r²SCAN run on β-silicon nitride, substitutional B on the Si site neighboring substitutional C on the N site (BSi–CN), on the N site with 3 Si neighbours at a mean 1.73 Å, net spin 0 μB at charge 0 and 1 μB at charge -1 (remark: from an extrapolated curve; such barriers missed their lab check, and real ones can be far lower) finished: ΔEb for electron capture, q = 0 (classical, from potential energy curves along the configuration coordinate) = 0.05 eV
HSE run on IGZO in No. 10, substitutional Sn on the Ga site neighboring a Ga vacancy (SnGa–VGa), with its cations ordered, net spin 1 μB at charge -1 and 0 μB at charge -2 (remark: one charge is never the lowest (negative U); the carrier changes its orbital on the way; from an extrapolated curve; such barriers missed their lab check, and real ones can be far lower) finished: classical hole capture barrier at charge -2 from the configuration coordinate diagram = 0.09 eV
HSE run on wurtzite GaN in P63mc, S on N's site next to Sn on Ga's site, net spin 0 μB at charge +2 and 1 μB at charge +1, in a metastable form at charge +2 (remark: the pair isn't bound at some charges; from an extrapolated curve; such barriers missed their lab check, and real ones can be far lower) finished: ΔEb for electron capture, q = +2 (classical, from potential energy curves along the configuration coordinate) = 0.08 eV, Eb (Marcus), electron capture, q = +2 = 0.10 eV, Marcus-theory energy barrier to hole capture, initial charge +1 = 1.57 eV
HISS run on ordered Hf₀.₅Zr₀.₅O₂ in No. 7, substitutional Ti on the Hf site (TiHf), net spin 1 μB at charge +1 and 0 μB at charge 0 (remark: the same atoms are lower as another defect; the carrier changes its orbital on the way; the host also self-traps holes; from an extrapolated curve; such barriers missed their lab check, and real ones can be far lower) finished: classical hole capture barrier at charge 0 from the configuration coordinate diagram = 0.03 eV
HSE run on bixbyite yttrium oxide, Y vacancy (VY), on the Y site with 6 O neighbours at a mean 2.28 Å, net spin 1 μB at charge -2 and 0 μB at charge -3 (remark: one charge is never the lowest (negative U); the carrier changes its orbital on the way; such barriers missed their lab check, and real ones can be far lower) finished: ΔEb for electron capture, q = -2 (classical, from potential energy curves along the configuration coordinate) = 1.43 eV, Eb (Marcus), electron capture, q = -2 = 1.85 eV
DD-r2SCAN run on beta-gallium oxide, interstitial H neighboring the O self-interstitial (Hᵢ–Oᵢ), net spin 1 μB at charge 0 and 0 μB at charge -1, in a metastable form at charge -1 (remark: one charge is never the lowest (negative U); such barriers missed their lab check, and real ones can be far lower) finished: ΔEb for electron capture, q = 0 (classical, from potential energy curves along the configuration coordinate) = 0.00 eV, Eb (Marcus), electron capture, q = 0 = 0.01 eV
r²SCAN run on zinc blende gallium arsenide in No. 216, substitutional Rh on the Ga site (RhGa), net spin 1 μB at charge +1 and 2 μB at charge 0 (remark: the spin is unsure; from an extrapolated curve; such barriers missed their lab check, and real ones can be far lower) finished: ΔEb for electron capture, q = +1 (classical, from potential energy curves along the configuration coordinate) = 0.60 eV, classical hole capture barrier at charge 0 from the configuration coordinate diagram = 0.12 eV
DD-r2SCAN run on sapphire (alumina), substitutional Ag on the Al site (AgAl), net spin 1 μB at charge +1 and 2 μB at charge 0 (remark: from an extrapolated curve; such barriers missed their lab check, and real ones can be far lower) finished: classical hole capture barrier at charge 0 from the configuration coordinate diagram = 0.24 eV
DD-r2SCAN run on magnesium oxide in No. 225, substitutional Sn on the Mg site (SnMg), net spin 0 μB at charge +2 and 1 μB at charge +1 (remark: one charge is never the lowest (negative U); from an extrapolated curve; such barriers missed their lab check, and real ones can be far lower) finished: ΔEb for electron capture, q = +2 (classical, from potential energy curves along the configuration coordinate) = 0.21 eV
HSE run on sinoite (disilicon dinitride oxide), N antisite on the O site (NO), net spin 1 μB at charge 0 and 0 μB at charge -1 (remark: from an extrapolated curve; such barriers missed their lab check, and real ones can be far lower) finished: classical hole capture barrier at charge -1 from the configuration coordinate diagram = 0.30 eV
HSE run on silicon-I, substitutional Pt neighboring substitutional Sb (PtSi–SbSi), net spin 1 μB at charge 0 and 0 μB at charge -1 (remark: the spin is unsure; such barriers missed their lab check, and real ones can be far lower) finished: ΔEb for electron capture, q = 0 (classical, from potential energy curves along the configuration coordinate) = 0.02 eV, Eb (Marcus), electron capture, q = 0 = 0.00 eV, Marcus-theory energy barrier to hole capture, initial charge -1 = 0.66 eV
HSE run on 4H-silicon carbide, substitutional Ge on the Si site neighboring a C vacancy (GeSi–VC), on the hexagonal site of Si and the quasi-cubic site of C, net spin 1 μB at charge +1 and 0 μB at charge 0 (remark: from an extrapolated curve; such barriers missed their lab check, and real ones can be far lower) finished: ΔEb for electron capture, q = +1 (classical, from potential energy curves along the configuration coordinate) = 0.34 eV